HSE06 on r²SCAN geometries run on InGaZnO4 quenched into the amorphous state at 270 K ps⁻¹, O atom (bonded to 2 Ga and 2 Zn; 3.63 Å from the defect) at interstitial H (charge -1; as a hydroxyl; nearest metals Zn at 2.4 Å, Zn at 2.5 Å, In at 2.7 Å, In at 2.8 Å and Ga at 3.2 Å) (remark: such values missed their lab check; a learned potential made the glass; metals trap two of the electrons, and in HSE06 such forms are almost never as stable as charge +1) finished: quadrupole coupling C_Q of ¹⁷O = -3.19 MHz
HSE06 + a hydrogenic model with r²SCAN's band mass run on zinc-blende CdS (F-43m), Al on Cd's site (remark: this method missed its lab check) finished: transition level above valence band (+1/0) = 2.08 eV, transition level below conduction band (+1/0) = 0.03 eV [experimental value: CdS (P63mc): defect level below the conduction band = 0.03 eV (for Al, donor, Cd site)]
r²SCAN+rVV10 run on chromium-doped zinc blende AlN, 25 at.% on the cation sublattice, fully relaxed, single Al36Cr12N48 SQS (remark: not checked against measurements; an electronic state is unsure) finished: lattice constant a = 4.396 Å
r²SCAN+rVV10 run on Ru(0001) with a quarter monolayer of atomic oxygen adsorbed at hcp hollows in a (2×2) arrangement, C atom (bonded to N and 2 C; 2.8 Å above the adsorbate-free surface's top heavy atom) of intact adsorbed benzotriazole, adsorbate coverage of 0.99 per nm² finished: bond length C-N = 1.36 Å, shortest bond length C-C = 1.39 Å, longest bond length C-C = 1.41 Å
rev-vdW-DF2 run on amorphous SiO2 with 4.1 OH per nm², band of the rock of CH3 bonded to Si (the highest in wavenumber of 3 such; 2 modes per cell) at the reacting site before the step O-H* + O-SiMe2(NMe2)* → (O)2SiMe2* + HNMe2 (earlier: SiMe2(NMe2)2 binds at O-H and loses NMe2 as HNMe2), 1.5 nm² cell (remark: not checked against measurements; one small patch, and a learned potential made the glass) finished: infrared intensity (per cell, field normal to the surface) = 39 km/mol
DD-r²SCAN run on wurtzite GaN, Na-for-Ga substitution (NaGa), total magnetic moment 1 μB for q = -1 and 0 μB for q = -2 (remark: such values missed their lab check) finished: relaxation energy (charge -1, from the geometry of charge -2) = 0.56 eV, Huang Rhys factor (charge -1, from the geometry of charge -2) = 13, effective phonon energy (charge -1, along the -1/-2 configuration coordinate) = 36 meV, relaxation energy (charge -2, from the geometry of charge -1) = 0.66 eV, Huang Rhys factor (charge -2, from the geometry of charge -1) = 15, effective phonon energy (charge -2, along the -1/-2 configuration coordinate) = 40 meV
HSE06 on r²SCAN geometries run on amorphous InGaZnO_x (In/Ga/Zn molar ratio 1/3/2), Ga atom (bonded to 3 O; to 4 O without the defect; 2.42 Å from the defect) at an O vacancy holding one H (charge +1; as H on metal; the missing O was bonded to 2 Ga and 1 Zn; nearest metals Ga at 1.9 Å, Zn at 1.9 Å, Ga at 2.4 Å, Ga at 3.7 Å and Zn at 3.9 Å) (remark: such values missed their lab check; a learned potential made the glass) finished: quadrupole coupling C_Q of ⁷¹Ga = 62.4 MHz
PBEsol ΔSCF on r²SCAN+rVV10 geometries run on amorphous HfO2 with 6.7 OH groups/nm², surface Hf atom (bonded to 6 O, and to N of the adsorbate; 3.3 Å below the adsorbate-free surface's top heavy atom) beside intact adsorbed NF3, adsorbate coverage of 0.84 per nm² (remark: its lab check passed, but had no case like this; one small patch, and a learned potential made the glass; less sure for a transition metal in a compound) finished: core-level Hf 4f7/2 binding-energy shift (relative to the substrate's own line) = 0.25 eV
RPBE//r²SCAN+rVV10 run on Cl/Cu(100) with 3.9 Cl atoms nm⁻² adsorbed on the originally clean surface, reaction Cl(g) → Cl(surface), surface area of 1.01 nm² per cell (remark: r2SCAN+rVV10 missed its lab check) finished: mean reaction energy (from zero up to this coverage) = -2.96 eV
ωB97X-D3(BJ) run on the reactant complex of the gas-phase ligand exchange Ga(CH3)3 + AlI3 → Ga(CH3)2I + Al(CH3)I2, singlet finished: Ga-C distance (bond that the reaction breaks) = 2.03 Å, Ga-C Mayer bond order (bond that the reaction breaks) = 0.83, Al-I distance (bond that the reaction breaks) = 2.47 Å, Al-I Mayer bond order (bond that the reaction breaks) = 1.16, Ga-I distance (bond that the reaction forms) = 5.34 Å, Ga-I Mayer bond order (bond that the reaction forms) = 0.00
HSE06 run on Si4O5N2 layer on the (001) surface of silicon, Si atom (bonded to 1 H at 1.61 Å and 3 Si at 2.33 to 2.35 Å; bonded to the added H; 7.3 Å into the Si from the interface) at interstitial H (charge +1; 8.0 Å into the Si from the interface) in a stack (remark: one small model of the interface) finished: intrinsic-atomic-orbital (IAO) charge of Si (ground state) = 0.22 e
LDA on r²SCAN geometries run on SiC (F-43m, No. 216), APB on (110), after in-plane translation away from the ideal configuration, under 2% in-plane biaxial compression (remark: not checked against measurements) finished: fault energy = 2227 mJ/m²
r2SCAN run on diamond cubic Si (Fd-3m), Zn on Si's site next to interstitial O, charge 0, C2v symmetry finished: mean distance from O to 2 Si neighbours (for the defect's O, 64-site cell, one k-point) = 1.725 Å, net spin moment = 0 μB
ωB97X-D3(BJ) run on gas-phase addition TS for WOF4 + HI → W(OH)F4I, singlet pathway finished: magnitude of the imaginary frequency = 1128 cm-1, total Hirshfeld charge on the first reactant's atoms = -0.14 e
transition-state theory with Eckart tunneling on PBE0-D3(BJ)//ωB97X-D3(BJ) run on homogeneous gas reaction CoCl2 + SiH3 → CoCl + SiH3Cl (abstraction route) (remark: not checked against measurements; in ωB97M-V at 300 °C it's limited by collisions, so only an upper bound; part of the path wasn't followed, so the barrier may be higher; overstated, as the saddle lies below the reactants) finished: log10 of the rate constant in cm³ molecule⁻¹ s⁻¹ (100 °C, high-pressure limit) = -9.4, log10 of the rate constant in cm³ molecule⁻¹ s⁻¹ (200 °C, high-pressure limit) = -9.3, log10 of the rate constant in cm³ molecule⁻¹ s⁻¹ (300 °C, high-pressure limit) = -9.3, log10 of the rate constant in cm³ molecule⁻¹ s⁻¹ (400 °C, high-pressure limit) = -9.2
a mean-field microkinetic model on rev-vdW-DF2 (worse than guessing on published processes) run on Rh deposition on Rh(111) by thermal ALD with sequential exposures to the amidinate Rh(Me-amd)(CO)2 and to H2O2, doses: 10 Pa for 2 s then 100 Pa for 10 s, with 5 s purges, Me-amd: N,N'-dimethylacetamidinate (remark: this model missed its lab check; depends on steps whose barriers are unknown; the model has no sink for the precursor's carbon, so any that stays limits growth; no sign that the precursor is stable; rests on which adsorbates are assumed to crowd each other; the precursor may go on decomposing, so the real window may end far lower; the film may be impure) finished: highest temperature of the ALD window (scanned from 50 to 400 °C) = 300 °C
binary-encounter-Bethe (BEB) theory on Hartree-Fock orbitals with an ωB97M-V threshold run on gaseous AsH2(vinyl), name: vinylarsine (remark: not checked against measurements) finished: electron-impact ionization rate coefficient (Maxwellian electrons, kT = 2 eV) = 3.4e-16 m³/s, electron-impact ionization rate coefficient (Maxwellian electrons, kT = 3 eV) = 2.6e-15 m³/s, electron-impact ionization rate coefficient (Maxwellian electrons, kT = 5 eV) = 1.5e-14 m³/s, electron-impact ionization rate coefficient (Maxwellian electrons, kT = 10 eV) = 7.4e-14 m³/s
ωB97M-V//ωB97X-D3(BJ) run on gas-phase dissociation Ru(acac)⁻ → Ru + acac⁻, acac: acetylacetonato (remark: not checked against measurements; an atom's spin-orbit lowering may be too small) finished: dissociation energy at 0 K = 1.30 eV
DD-PBE0 on HSE06 geometries run on C (Fd-3m, No. 227), substitutional Cu (CuC), charge 0, spin 3/2, about Td symmetry, nucleus: C with 3 C at 1.50 Å and 1 Cu at 1.79 Å, 1.79 Å from the atom with the most spin, mean of 4 alike finished: isotropic ¹³C hyperfine coupling a = 20.7 MHz, axial ¹³C hyperfine coupling b (A∥ = a + 2b) = 15.2 MHz, net spin on the atom (in its Voronoi cell) = 0.370 electrons
HSE06-D3(BJ)//r²SCAN+rVV10 run on amorphous Al2O3 with 7.2 OH/nm², reaction tBuCOOH → O2CtBu* + H* (by O-H scission; tBuCOOH = pivalic acid), A = 1.11 nm² per cell (remark: r2SCAN+rVV10 missed its lab check on barriers; one patch of a glass that a learned potential made; the slab has a lower form) finished: transition-state energy (relative to the separated reactants) = -1.16 eV
HSE06 run on 2H-WS2, Au-for-W substitution (AuW) finished: distance from the Au atom to its nearest neighbour, S (charge 0) = 2.34 Å, displacement of the Au atom from the lattice site (charge 0) = 0.51 Å, distance from the Au atom to its nearest neighbour, S (charge -1) = 2.37 Å, displacement of the Au atom from the lattice site (charge -1) = 0.62 Å, distance from the Au atom to its nearest neighbour, S (charge -2) = 2.33 Å, displacement of the Au atom from the lattice site (charge -2) = 0.51 Å
r²SCAN+rVV10 run on a shorted capacitor of polar (Pca21) HfO2 (001) between Ru(0001) electrodes, 8 cation planes thick, hcp Ru strained to fit the film, abrupt single-domain model, polarization counted from cubic fluorite, at the interface that the polarization points away from (remark: not checked against measurements; the electrode is strained by up to 6.4%) finished: areal density of contacts from the film's O to the electrode's Ru = 12.7 per nm², shortest length of contacts from the film's O to the electrode's Ru = 2.01 Å, mean length of contacts from the film's O to the electrode's Ru = 2.13 Å, areal density of contacts from the film's Hf to the electrode's Ru = 24.2 per nm², shortest length of contacts from the film's Hf to the electrode's Ru = 3.05 Å, mean length of contacts from the film's Hf to the electrode's Ru = 3.49 Å
r2SCAN run on zinc-blende GeSi, Mg-for-Ge substitution (MgGe), ordered model, q = -2 finished: distance from Mg to Si (the 4 nearest Si) = 2.49 Å, stretching force constant between Mg and Si (the 4 nearest Si) = 6.5 eV/Å²
LDA run on antipolar orthorhombic (Pbca) ZrO2 with Y on 6.25% of the cation sites, Ga on 6.25% of the cation sites and compensating vacancies on 3.12% of the O sites, stress-free, one quasi-random Zr28Y2Ga2O62 cell (remark: not checked against measurements) finished: calculated band gap (counting any defect levels) = 3.58 eV
PBEsol (partly with r²SCAN force constants) + T-matrix and Boltzmann transport run on hexagonal InN, P-for-N substitution (PN), isotropic average, with 1e20 neutral defects per cm³ (remark: the same calculation in r2SCAN missed its lab check; the host's gap nearly or wholly closes in this functional) finished: lattice thermal conductivity at 200 K = 94.1 W/(m K), lattice thermal conductivity at 400 K = 49.7 W/(m K), lattice thermal conductivity at 600 K = 33.5 W/(m K)
HSE06 on r²SCAN+rVV10 geometries run on scandium-doped zinc blende GaN, 33.3 at.% on the cation sublattice, fully relaxed, single Ga32Sc16N48 SQS (remark: this method missed its lab check) finished: calculated band gap (counting any defect levels) = 3.79 eV
r²SCAN+rVV10 run on In(acac)3 adsorbed on bare β-Ga2O3(010), intact molecule, surface coverage 0.49 nm^-2 (remark: partly dissociated, with a bond stretched by over 18%; the surface is metastable, as it has a lower form) finished: deformation energy of the surface = 2.46 eV, deformation energy of the adsorbate = 5.88 eV, interaction energy of the deformed adsorbate and surface = -14.00 eV, nonlocal dispersion term of the adsorption energy = -1.37 eV
r2SCAN run on RhAl (Pm-3m, No. 221), Cr_Al at the (110) APB, shift vector 1/2[1-11], laterally offset from the ideal fault structure finished: magnetic moment of Cr (on the site nearest the fault plane) = 2.94 μB, magnetic moment of Cr (far from the fault) = 3.15 μB
ωB97X-D3(BJ) run on gaseous GaBr3(OMe2)⁺, doublet, cation of: tribromo(dimethyl ether)gallium finished: largest Br-Ga-O angle = 111 degrees
r²SCAN ΔSCF run on amorphous InGaZnO_x (In/Ga/Zn molar ratio 5/1/6), Zn atom (neighbours O at 1.89, 1.91, 1.96 and 2.13 Å; nearest metal Zn at 2.74 Å; 2.26 Å from the defect) at interstitial H (charge +1; as a hydroxyl; nearest metals Zn at 2.2 Å, Zn at 2.3 Å, Zn at 2.4 Å, In at 2.8 Å and In at 2.9 Å) (remark: not checked against measurements; a learned potential made the glass; without the cell's charged background, about 0.2 eV higher per unit of positive charge) finished: core-level Zn 2p binding-energy shift (relative to its element's mean in the defect-free film) = 0.15 eV
a collision-limit estimate on r²SCAN-D4//PBE0-D3(BJ) run on gas-phase reaction Ru(CO)4 → Ru(CO)3 + CO (remark: not checked against measurements) finished: log10 of an upper bound on the high-pressure rate constant in s⁻¹ (200 °C) = -1.7, log10 of an upper bound on the high-pressure rate constant in s⁻¹ (300 °C) = 1.8, log10 of an upper bound on the high-pressure rate constant in s⁻¹ (400 °C) = 4.2
r²SCAN ΔSCF on r²SCAN+rVV10 geometries run on bare Mo(110), C atom (bonded to O and 2 C, and to Mo of the surface) of intact adsorbed acetylacetone (enol), coverage 0.89 per nm² (remark: its lab check passed, but had no case like this) finished: core-level C 1s binding energy (from the Fermi level, calibrated to one measured line) = 285.94 eV